Hf5CN4(110) (C2/m, #12) (12.1 Å thick) was studied in LDA, where its density of states within about 0.2 eV of the Fermi level equals 0.296 states/eV per atom.
Within PBEsol, intermetallic TiNi3Al4 (I4/mmm, #139) is found to have a volume of 12.9 Å³/atom.
Within PBEsol, a neutral B interstitial in Ag2Zn3Al2 (C2/m) (28-atom cell, from the pure elements) is found to have a defect formation energy of 1.59 eV.
Au3Sn4 (C2/m) was studied in PBEsol, where its volume equals 23.5 Å³/atom.
The (010) face of HgZn2Te3 (mercury zinc telluride) (Imm2, #44) (13.2 Å thick) was studied in MACE-MPA-0 (machine-learned potential), where its surface energy equals 0.19 J/m2.
Within PBEsol+DMFT, a Li-on-Cu substitution (site 5 of 6) in intermetallic CoCu6Al3 (P3m1, #156) (16.7% Li substitution) is found to have a largest lasting moment of a d shell in the paramagnet of 0.500 μB and a largest instantaneous moment of a d shell of 1.470 μB.
intermetallic Rh2InSn(100) (I4/mmm, #139) (4.4 Å thick) was studied in r2SCAN, where its density of states within about 0.2 eV of the Fermi level equals 0.872 states/eV per atom.
intermetallic VNi5 (C2/m, #12) was studied in r2SCAN, where its shortest distance between two atoms equals 2.446 Å.
A Ta-on-Ca substitution in CaIrB (calcium iridium boride) (C2/m, #12) (1 of 12 replaced) was studied in GAM (remark: doubtful: it includes the strain energy of another functional's geometry), where its substitution energy equals 2.36 eV.
Within r2SCAN, a Zn-on-Au substitution in intermetallic Zr3Au2Al (Fd-3m, #227) (1 of 8 replaced) is found to have a lattice constant a of 12.33 Å, a mean distance from the doped site to its 12 nearest neighbours of 2.879 Å and a change in volume per atom of -0.700 %.
Within r2SCAN+SOC, Nb4B2SnAs(11-20) (P-6m2, #187) (5.0 Å thick) (remark: doubtful: it includes the strain energy of another functional's geometry) is found to have a surface energy of 2.49 J/m2.
Within r2SCAN, Pb2SnS2Te (P-3m1, #164) is found to have a volume of 28.4 Å³/atom.